DFT results

| Compound | Symmetry | Method | Magnetic moment [μB/atom] |
|---|---|---|---|
| Pt3LiNa2 | R-3m, #166 | DFT-PBE | 0.00 |